crystal  case  theory  remark  forward intrinsic coercive field (maximum-slope estimate from the switching path) [MV/cm]  intrinsic Ec from the steepest slope of the path (backward) [MV/cm]
V/N co-substituted polar orthorhombic HfO2, V at 6.25% of the cation sublattice and N at 3.12% of the anion sublattice  stress-free, one quasi-random Hf30V2O62N2 cell, uniform polarization reversal with oxygen crossing the cation planes, through Pbcm  LDA  the same calculation in r2SCAN+rVV10 missed its lab check; real films switch at far lower fields  18.6  18.5
Ga/F co-substituted polar orthorhombic ZrO2, Ga at 6.25% of the cation sublattice and F at 3.12% of the anion sublattice  stress-free, one quasi-random Zr30Ga2O62F2 cell, uniform polarization reversal with oxygen crossing the cation planes, through Pbcm  r2SCAN+rVV10  this method missed its lab check; real films switch at far lower fields  11.4  11.4
wz-Al0.75Sc0.25N with a cation-site La concentration of 8.33%  (0001) film at 0% biaxial strain, one quasi-random Al32Sc12La4N48 cell, uniform polarization reversal through the layered hexagonal structure  r2SCAN  the same calculation in r2SCAN+rVV10 missed its lab check; real films switch at far lower fields  29.6  28.3
polar orthorhombic (Pca21) ZrO2 with Ce on 12.5% of the cation sites  stress-free, one quasi-random Zr28Ce4O64 cell, uniform polarization reversal through the tetragonal structure  r2SCAN  the same calculation in r2SCAN+rVV10 missed its lab check; real films switch at far lower fields  7.1  6.5